Simulation summary

At the GGA-PBEsol level, monoclinic Cs<sub>3</sub>Bi<sub>7</sub>Se<sub>12</sub> [Cm, monoclinic] (under uniaxial strain of +1% in the [100] direction) shows an effective mass of electrons of 0.20 m_e.
At the PBE+D3 level, monoclinic Al<sub>2</sub>PAs [Pm, monoclinic] shows an effective mass of electrons of 0.32 m_e.
According to GGA-PBEsol, GeBi3SbTe7 [P3m1] has an effective mass of electrons of 0.11 m_e.
According to GGA-PBE, BaHf2O6Sr [P4/mmm] (uniaxially strained by +2% along [010], zero transverse strain) has an effective mass of electrons of 0.48 m_e.